GGA-PBEsol predicts that the (11-20) surface of CoPt3Cu3 (space group R3m) (4.0 Å film) has a mean density of states in a window of roughly ±0.2 eV centred on E<sub>F</sub> of 1.349 states/eV per atom, a spin polarization near E<sub>F</sub> of -35.54 % and a highest spin magnetic moment among all atomic sites of 1.915 μ_B.

GGA-PBEsol predicts that platinum incorporated on the yttrium sublattice (Pt<sub>Y</sub>) in yttrium hexaboride (YB<sub>6</sub>) (space group Pm-3m) (substituted fraction x = 1/4) has a lattice parameter a of 4.129 Å, a doped-site bond distance d<sub>avg</sub>, averaged over the 24 nearest neighbours of 3.088 Å and a lattice volume change on a per-atom basis of 3.830 %.

MS-B86bl gives a neutral vacant ruthenium site (Va<sub>Ru</sub>) (site 4 of 4) in Ir<sub>2</sub>Ru<sub>7</sub>Nb<sub>3</sub> (space group P-4m2) (calculated in a cell of 48 atoms) a mean density of states in a window of roughly ±0.4 eV centred on E<sub>F</sub> of 0.954 states/eV per atom.

MS0 gives Sb substituting for B in AgBC4N4 (space group P-43m) (1 in 4) (remark: doubtful: it includes the strain energy of another functional's geometry) a ΔE<sub>sub</sub> of 4.1 eV.

r2SCAN+SOC gives CuAuSrSi<sub>2</sub>(100) (space group I-4m2) (t<sub>film</sub> = 8.5 Å) an E<sub>surf</sub> of 1.0 J m⁻².

GGA-PBEsol gives Si substituting for Al in MgLa2Al (space group P4/mmm) (1 in 8) a ΔE<sub>sub</sub> of -0.4 eV.

GGA-PBEsol predicts that ordered Mg<sub>0.4</sub>Cd<sub>0.6</sub>S<sub>0.6</sub>Te<sub>0.4</sub> (space group R3m) has a ΔE<sub>f</sub> of -0.7 eV per atom.

r2SCAN+rVV10 gives a neutral interstitial hydrogen atom (H<sub>i</sub>) in VTa<sub>2</sub>O<sub>6</sub> (space group P-31m) (pure-element reservoirs, 27-atom supercell) (remark: doubtful: it includes the strain energy of another functional's geometry) a formation enthalpy of 0.8 eV.